At the DFT-PBE level, a (010)-oriented slab of InScN₂ (roughly 9 Å in thickness, outermost Sc sites occupied by Al) shows a calculated lowest direct bandgap of 1.096 eV.

According to hybrid DFT (HSE06), a nanosheet of Al₂MgH₈ (space group P-3m1, No. 164) (1-layer) has a calculated lowest direct bandgap of 6.164 eV.

At the HSEsol level, the (110) surface of chalcopyrite CuGaS2 (space group I-42d) (7.6 Å film) shows a calculated lowest direct bandgap of 2.494 eV. Measurements on bulk CuGaS2 (chalcopyrite, I-42d) find a band gap of 2.4 eV (300 K).

At the DFT-PBE level, a (11-20)-oriented slab of MgTe (roughly 9 Å in thickness, outermost Te sites occupied by S) shows a calculated lowest direct bandgap of 2.757 eV.